First-principles data

Q: What does r2SCAN give for SrLa2ZrO6 in R3, no. 146?
A: The compression modulus is 111 GPa.